Calculated properties

## lithium ozonide (LiO3) (Imm2, No. 44), (100) facet, 4.1 Å film
r²SCAN+rVV10 results
E_surf: 0.53 J m-2